- Co8InGaAl6 in Fmmm: r2SCAN calculated band gap 0.00 eV
- YMn2PN in Cmcm, (100) surface, 3.6 Å film: SOGGA calculated band gap 0.00 eV
- (100)-oriented ordered Hg0.4Zn0.6S0.8Se0.2 surface in #119, 7.9 Å film: HISS+SOC calculated band gap 2.56 eV
- HfIn2 in #65: HSE06 calculated band gap 0.00 eV
- Zr5TiSi4 in P4/m: SG4 calculated band gap 0.00 eV
- (11-20)-oriented LuBiO3 surface in #161, 11.8 Å film: HSE06 calculated band gap 3.72 eV
- (100)-oriented Pt3Cu4 surface in #139, 5.5 Å film: PBEsol calculated band gap 0.00 eV
- RbKZrCl6 in #82: r²SCAN50 calculated band gap 8.15 eV
- (11-20)-oriented ordered Ba0.5Ca0.5Ni2Ge surface in #187, 8.1 Å film: HSE06 calculated band gap 0.00 eV
- Cu2SnTe3 in Imm2, (010) surface, 12.9 Å film: HSE06 (remark: doubtful) calculated band gap 0.28 eV
- (100)-oriented LuCuAs2 surface in #129, 3.8 Å film: mBEEF calculated band gap 0.00 eV
- AgAsO3 in #148: HISS calculated band gap 2.96 eV
- ordered Zn0.75Hg0.25S0.75Te0.25 in #38: HSE06 calculated band gap 1.12 eV
- (001)-oriented beta-OsP4 surface in #2, 11.7 Å film: PBEsol calculated band gap 0.20 eV; vs measured: bulk OsP4 (h, triclinic, P-1): band gap = 0.6 eV (powder, 450 to 500 K, thermal gap, twice the resistivity activation energy, resistivity vs temperature)
- Nb2O3 in #15: HISS+SOC calculated band gap 0.00 eV
- (101)-oriented HfPd5In4 surface in #123, 9.7 Å film: vdW-DF3-opt1 calculated band gap 0.00 eV
- (100)-oriented LaRhNiAl2 surface in #129, 4.3 Å film: PBEsol calculated band gap 0.00 eV
- TaSe3 in P21/m: HSE06+D3(BJ) calculated band gap 0.00 eV; vs measured: band gap = 0 eV (a metal, no gap)
- ScNiSn in P-62m, (10-10) surface, 6.2 Å film: r²SCAN+rVV10 calculated band gap 0.00 eV
- (100)-oriented CoAu2Zn5 surface in #139, 3.9 Å film: PBEsol calculated band gap 0.00 eV
- (11-20)-oriented SrAl surface in #166, 11.2 Å film: r²SCAN+rVV10 calculated band gap 0.00 eV
- Zn4SiGeO8 in I-4: HSE06 calculated band gap 4.25 eV
- Pt2Al3, (11-20) film, about 8 Å thick: HSE06 calculated band gap 0.00 eV
- (0001)-oriented VSn2 surface in #181, 9.7 Å film: HSE06 calculated band gap 0.00 eV
- In2PAs in Pmn21, (100) surface, 4.2 Å film: HSE06 calculated band gap 2.33 eV
- (001)-oriented Ir2Ni surface in #62, 15.8 Å film: LDA calculated band gap 0.00 eV
- (11-20)-oriented Nb4AlSiC2 surface in #187, 4.7 Å film: HSE06 calculated band gap 0.00 eV
- PdAu2Sn4 in C2/m, (010) surface, 10.4 Å film: HSE06 calculated band gap 0.00 eV
- (100)-oriented CrAl surface in #129, 11.9 Å film: HSE06 calculated band gap 0.00 eV
- BaIr2Sn2 in I4/mmm: TM calculated band gap 0.00 eV
- (001)-oriented SrZn surface in #62, 9.3 Å film: HSE06 calculated band gap 0.00 eV
- V2MnPd6 in C2/m, (001) surface, 7.7 Å film: LDA (VWN) (remark: doubtful) calculated band gap 0.00 eV